Computed values

1. VRuCoGa(1 1 0) surface (F-43m), 6.2 Å thick: DFT-PBEsol work function φ 4.77 eV
2. scheelite-type LuVO4: SCAN+rVV10 computed largest energy gap near the Fermi level 2.881 eV, computed energy gap between occupied and unoccupied states 2.881 eV; vs experiment: LuVO4 (I41/amd): band gap = 3.8 eV (single crystal)
3. Pb5SSe3Te(1 0 0) surface (I4mm), 4.3 Å thick: DFT-PBEsol VBM depth below vacuum 4.82 eV
4. LaIrGe2Si(1 0 0) surface (I4mm), 4.4 Å thick: DFT-r2SCAN density of states N(E) averaged over approximately EF ± 0.2 eV 0.642 states/eV per atom
5. Nb3CN2(0 0 1) surface (Immm), 18.8 Å thick: DFT-r2SCAN surface energy per unit area 2.00 J/m²
6. Cu4Zn3Al2(10-10) surface (P-3m1), 14.3 Å thick: DFT-r2SCAN (remark: doubtful: the cells may differ in a second way, such as a distortion that only some of them made, so their differences needn't come from the stated change) density of states N(E) averaged over approximately EF ± 0.2 eV 0.291 states/eV per atom
7. NbNiAl2 (P4/mmm): r²SCAN+rVV10 V/N 14.1 Å^3/atom
8. BaRu2BP (I4mm), neutral B vacancy, 25-atom cell, from the pure elements: DFT-r2SCAN defect formation energy 3.11 eV
9. TiRu3Al2(0 1 0) surface (Cmmm), 12.7 Å thick: PET-MAD-S 1.6 (machine-learned potential) surface energy per unit area 2.30 J/m²
10. KGaPo2(1 0 1) surface (I4/mcm), 11.0 Å thick: DFT-HSE06 VBM depth below vacuum 4.90 eV
11. AlB2P2As (Cmc21), neutral B_As defect, 72 atoms/cell: HSE06+SOC computed largest energy gap near the Fermi level 0.680 eV
12. GeSi5 (P2), C_Ge defect, 1 of 8 replaced: N12 (remark: doubtful: it includes the strain energy of another functional's geometry) ΔE_sub 1.24 eV
13. RhHg2 (P4/mmm), neutral Hg-on-Rh antisite, 24-atom cell: DFT-PBEsol density of states N(E) averaged over approximately EF ± 0.4 eV 0.381 states/eV per atom
14. YSc4N5(1 0 0) surface (I4/m), 7.2 Å thick: DFT-HSE06 computed lowest direct bandgap 2.115 eV
15. MgNiZn11 (P-1), Ga substituting for Zn (next to 10 Zn), 1 in 22: r²SCAN+rVV10 density of states N(E) averaged over approximately EF ± 0.4 eV 0.286 states/eV per atom
16. PtTeSe3S (P1): r²SCAN+rVV10 V/N 24.0 Å^3/atom
17. Ca4Rh2Zn3(0 0 1) surface (C2/m), 13.1 Å thick: DFT-r2SCAN average nearest-neighbour interatomic distance 2.692 angstrom, vertical distance between the film's topmost and bottommost nuclei 11.51 angstrom, smallest interatomic separation 2.478 angstrom
18. CaWO4 (C2/c), Mo_W defect, 1 of 4 replaced: PBEsol+U computed largest energy gap near the Fermi level 3.895 eV, computed energy gap between occupied and unoccupied states 3.895 eV
19. Pd8InAl2(1 0 0) surface (C2/m), 19.3 Å thick: DFT-r2SCAN work function φ 4.51 eV
20. Cs2TiF6 (Fm-3m): DFT-r2SCAN ΔHf -3.55 eV per atom
21. Si7C3Ge4 (P1), Ga_Si defect (site 6 of 7), 1 of 14 replaced: DFT-PBEsol density of states N(E) averaged over approximately EF ± 0.4 eV 0.100 states/eV per atom
22. KLi2Sb, (010) slab, ca. 14 Å thick, in the ordered crystal's own setting, outermost Li sites occupied by In: GW (G0W0@PBE) computed lowest direct bandgap 2.106 eV
23. Cd4HgSeTe4 (Cm): r²SCAN0 computed bandgap 1.66 eV
24. BaLaAu4, (11-20) film, about 7 Å thick (on the ordered crystal's own axes): AM05 work function φ 2.84 eV
25. Y3PtZn2 (P-3m1): DFT-r2SCAN density of states N(E) averaged over approximately EF ± 0.4 eV 0.543 states/eV per atom
26. MgLa2Ni3Sb4 (P-4m2), neutral Sb interstitial, 30-atom cell: TM density of states N(E) averaged over approximately EF ± 0.4 eV 0.451 states/eV per atom
27. Mo2C(10-10) surface (P-31m), 9.0 Å thick: DFT-r2SCAN average nearest-neighbour interatomic distance 2.058 angstrom, vertical distance between the film's topmost and bottommost nuclei 7.598 angstrom, smallest interatomic separation 2.000 angstrom
28. CaRu6P4 (P-6m2), neutral V_Ru defect (11-fold site), 33 atoms per supercell, pure elements as reference: BEEF-vdW (remark: doubtful: it includes the strain energy of another functional's geometry) defect formation energy 1.56 eV
29. Ir2Ni(0 0 1) surface (Pnma), 3.9 Å thick: DFT-PBEsol computed bandgap 0.00 eV
30. WTiSi2C4(11-20) surface (P3m1), 6.3 Å thick: DFT-HSE06 electron affinity (EA) 3.97 eV
31. CoPt3(1 1 0) surface (Pmmm), 8.8 Å thick: DFT (LDA) (remark: doubtful: it includes the strain energy of another functional's geometry) surface energy per unit area 2.12 J/m²
32. Zr6FeSb2 (P-62m), Ti substituting for Zr (13-fold site), 8.33% Ti: HSE12s (remark: doubtful: the cells may differ in a second way, such as a distortion that only some of them made, so their differences needn't come from the stated change) density of states N(E) averaged over approximately EF ± 0.4 eV 0.573 states/eV per atom